Formula  Space group  System  Functional  Remark  Pb–Si distance to the 3 nearest Si neighbors [Å]  Stretching force constant between lead and each of its 3 nearest silicon atoms [eV/Å²]  Pb–Si distance (4th nearest Si atom) [Å]  Bond-stretching force constant k between Pb and its 4th closest Si atom [eV/Å²]
4H-silicon carbide  P63mc  Pb on the C site (PbC), polytype 4H, site C_h, charge state 0  DFT (PBEsol)  from a small supercell, whose images affect the defect strongly  2.30  16.9  2.32  15.5